First-principles data

compound & space group & case & functional & remark & enthalpy of formation [eV atom⁻¹] \\
\hline
MgCo$_{4}$Ga$_{3}$ intermetallic & R-3m, rhombohedral & - & RPA@r2SCAN & - & -0.2 \\
SrAg$_{2}$SnS$_{3}$Se & P1, triclinic & - & r2SCAN & - & -0.9 \\
scandium indium germanide (ScInGe) & Cmcm, orthorhombic & - & WC & doubtful: it includes the strain energy of another functional's geometry & -0.5 \\
C$_{8}$H$_{9}$NS & P-1, triclinic & - & PBEsol & doubtful: it includes the strain energy of another functional's geometry & -0.1 \\
tantalum cobalt nickel silicide (Ta$_{2}$Co$_{3}$NiSi$_{6}$) & R3m, rhombohedral & - & mBEEF & doubtful: it includes the strain energy of another functional's geometry & -0.3 \\
CrV2S4 & P-1 & - & BEEF-vdW & doubtful: it includes the strain energy of another functional's geometry & -0.9 \\
Ba$_{2}$Mg$_{4}$Au$_{2}$ZnCd & P4mm, tetragonal & - & PET-OMat-S (machine-learned potential) & - & -0.4 \\
Tl3Bi3Te5Se & Cm & - & r2SCAN+SOC & doubtful: it includes the strain energy of another functional's geometry & -0.3 \\
LuBiAl2O6 & P4/mmm & - & OFR2 & - & -2.6 \\
cobalt germanide (CoGe) & P6$_{3}$/mmc, hexagonal & initial space group P63/mmc & r2SCAN & - & 0.0 \\
Cr3PtN & P-4m2 & - & PBEsol & - & -0.4 \\
Ta$_{2}$MoS$_{5}$Se & Cm, monoclinic & - & r2SCAN+D3(BJ) & - & -1.1 \\